First-principles data

Within GGA-PBEsol, Ca-Hf co-doped wurtzite AlN with 8.33% Ca and 8.33% Hf on the cation sites ((0001) growth plane, +2% biaxial strain, disorder represented by a single quasi-random Al40Ca4Hf4N48 supercell) (remark: the same calculation in r2SCAN+rVV10 missed its lab check) is found to have a high-frequency dielectric constant perpendicular to the c axis of 5.06 and an electronic dielectric constant along [0001] of 5.34.

the Si-H cleavage reaction between the F⁻ anion and silicon in aqueous media (cluster model: Si(SiH3)3-H) (1 M etchant, +3 explicit H2O, direct reaction, no adduct formed) was studied in LC-ωPBE-D3(BJ)/SMD//B3LYP-D4 (remark: this method missed its lab check), where its ΔG‡ at 25 °C (maximum rise in G from the reactants or any prior minimum) equals 137.1 kJ mol⁻¹ and its log10 k (Eyring, per bond, k in s⁻¹, 25 °C, 1 M etchant) equals -11.2.

Within DD-r2SCAN, Cr on La's site in hexagonal La2O3 (P-3m1) (in its lowest form at each charge) (remark: not checked against measurements) is found to have a trap level E_t − E_v (+/0) of 3.07 eV, a pressure coefficient of the (+1/0) charge transition level with respect to the valence band edge of -16 meV/GPa and a pressure coefficient of the depth of the (+1/0) charge transition level below the conduction band edge of 19 meV/GPa.

Within scalar-relativistic r2SCAN, a free pair of neutral helium and calcium atoms (lowest electronic state found, interaction energy divided by the bare nuclear Coulomb repulsion) (remark: not checked against measurements) is found to have a screening function at an interatomic distance of 1.2 Å of 0.0182, a screening function at an interatomic distance of 1.3 Å of 0.0136, a screening function at an interatomic distance of 1.4 Å of 0.0101, a screening function at an interatomic distance of 1.5 Å of 0.00757, a screening function at an interatomic distance of 1.6 Å of 0.00574 and a screening function at an interatomic distance of 1.8 Å of 0.00357.

Within RPBE-D3//r2SCAN+rVV10, BCl3 adsorbed on Si(110)-(1×1)-H with monolayer H termination of the top Si atoms (associative (non-dissociative) adsorption at 0.80 nm⁻²) (remark: not checked against measurements) is found to have an adsorption energy E_ads (negative = exothermic) of -0.27 eV.

A free-standing (0001) slab, 1.07 nm thick, of hexagonal Ru (ruthenium) (P6_3/mmc) (5 atomic layers thick, top surface covered by an ordered oxygen overlayer at 7.9 atoms nm⁻²) was studied in r²SCAN (remark: this method missed its lab check on elements' work functions), where its electron work function W, mean of the top and bottom sides equals 5.38 eV.

Within DD-PBE0, amorphous indium gallium zinc oxide (In:Ga:Zn = 1:2:1 in atomic ratio) with interstitial oxygen (at a site where it rests at charge 0 as a peroxide ion, with O bonded to Zn at 2.04 Å, Zn at 2.04 Å, Zn at 2.05 Å, and O bonded to Ga at 2.01 Å, In at 2.20 Å) (remark: a learned potential made the glass; not checked against measurements, and a related check on crystals missed; a single hole may be bound too weakly; one site in one model; includes a lasting rearrangement of the glass) is found to have a trap depth E_c − E_t (-/2-) of 2.05 eV and a trap level E_t − E_v (-/2-) of 1.72 eV.

Within RPBE//rev-vdW-DF2, C2H5(ads) → CH3(ads) + CH2(ads) on RuAl(100) with Al termination is found to have a barrier height from the adsorbed reactant to the transition state of 2.38 eV.